DFT results

[MS-PBEl] Ru6CuRhAl16 (C2/m) (remark: doubtful: it includes the strain energy of another functional's geometry): mixing energy relative to Ru3CuAl8 and Ru3RhAl8 in the Immm structure = -4.736 meV per atom